Calculated properties

## ordered Hf0.5Zr0.5N (P4/mmm), +1% uniaxial strain along [100]
PBEsol results
lowest optical phonon at the zone centre (negative if imaginary): 176.1 cm⁻¹

## NiCu7In4 (P-3m1), at 12 GPa
revTPSS results
density of states within about 0.4 eV of the Fermi level: 0.248 states/eV per atom